GGA-PBEsol predicts that Pd5Al3 (Cmmm) has a volume of 14 Å³/atom.